a-HfO2/1L-WSe2 heterostructure, W atom (bonded to 5 Se at 2.47 to 2.55 Å; 2.6 Å from the defect's centre; 3.0 Å into the monolayer WSe2 from the other interface) at a Se vacancy (charge -2; 1.6 Å into the monolayer WSe2 from the interface) in a stack / HSE06 on HSE06+D3(BJ) geometries (remark: one small model of the interface) / intrinsic-atomic-orbital (IAO) charge of W (ground state) 0.17 e